Ag1 Bi1 Se3 Sn1 (C2/m, No. 12) by r²SCAN → volume 25.8 Å³ per atom
Cl4 Hg1 N2 Ti2 (C2/c, No. 15) by r2SCAN+rVV10 → volume 20.5 Å³ per atom